Calculated properties

DFT-HSE06 gives orthorhombic AuVTi2 (#40) a bulk modulus B0 of 167 GPa.
DFT-PBEsol gives tetragonal RhMn3 (#115) a net magnetic moment μ of 0.0 μ_B/atom.
DFT-PBEsol predicts that Cr3Al4 (I4/mmm) has an a-axis lattice constant of 2.991 Å, a c-axis length of 20.69 Å, a density of 4.736 g/cm^3, a mean nearest-neighbour distance of 2.519 Å, a shortest bond length from Cr to its first coordination sphere of 2.430 Å and a d_max from Cr to its first coordination shell of 2.640 Å.
HSEsol predicts that tetragonal AlMn (#123) (spins parallel) has a DOS near EF (about ±0.4 eV) of 0.453 states/eV per atom, a near-EF spin polarization of -45.65 % and a largest on-site spin moment of 3.398 μ_B. When AlMn (τ, P4/mmm) is measured, the ordered moment is 1.94 μB (for Mn).
rVV10 gives NiAgCu5 (R3m) (remark: doubtful: it includes the strain energy of another functional's geometry) a heat of formation of 0.1 eV atom⁻¹.
rev-vdW-DF2 predicts that monoclinic AsS (#15) (at 4.5 GPa) has a hole conductivity effective mass (directional harmonic mean) of 0.564 m0.
rev-vdW-DF2 gives monoclinic TiPt3TeSe7 (#8) (-0.8% biaxial strain in the (001) plane) a volume of 22 Å³ per atom.
DFT-r2SCAN predicts that tetragonal NiPb2O3F (#129) has a DOS near EF (about ±0.4 eV) of 0.229 states/eV per atom, a near-EF spin polarization of 54.70 % and a largest on-site spin moment of 1.065 μ_B.